r²SCAN molecular dynamics gives one impact of a neutral 50 eV Xe atom on bare Si(100), with buckled dimers (p(2×2)) (incident along the normal, aimed at a point 0.1 Å from the highest Si atom, on a line that passes 0.10 Å from Si at the top and 1.82 Å from Si 1.4 Å below the top, slab at 0 K) (remark: one trajectory, not a mean) a closest approach of the projectile to any Si atom of 1.83 Å and a greatest recoil energy of any of the slab's Si atoms of 22.61 eV.
PBEsol on r²SCAN geometries predicts that nickel interstitial in amorphous HfAl$_{2}$O$_{5}$ (charge 0, mean over cells' lowest sites) (remark: not checked against measurements; a learned potential made the glass) has a solution energy (against bulk Ni) of 1.82 eV and a solution energy (against a free Ni atom) of -3.64 eV.
r²SCAN+rVV10 predicts that the band of the O-H stretch of weakly hydrogen-bonded OH bonded to Si (2 modes per cell) at the reacting site before the step O-SiMe3* + [AlMe2(OiPr)]2 → O-Al2Me3(OiPr)2* + SiMe4 (earlier: SiMe3(NMe2) binds at O-H and loses NMe2 as HNMe2) on α-cristobalite SiO$_{2}$(101) slab bearing 4.9 single silanols (≡Si-OH) per square nanometer of surface (1.6 nm² cell) (remark: such values missed their lab check in r2SCAN+rVV10; rough for a hydrogen-bonded group) has an anharmonic wavenumber (Morse estimate) of 3555 cm-1.
r²SCAN-D4//ωB97X-D3(BJ) predicts that the reactant complex of the gas-phase ligand exchange MoOCl3 + Al(N(CH3)2)3 → MoO(N(CH3)2)Cl2 + Al(N(CH3)2)2Cl (doublet) (remark: not checked against measurements) has an enthalpy at 298 K relative to the separated reactants of -177.6 kJ/mol.